Calculated properties

| Formula | Space group | Functional | Heat of formation [eV per atom] |
|---|---|---|---|
| Na4NpO4(OH)3·2H2O | P-1, triclinic | DFT (r2SCAN) | -1.69 |
| C4H5N3I2 | P-1, triclinic | r2SCAN+rVV10 | 0.11 |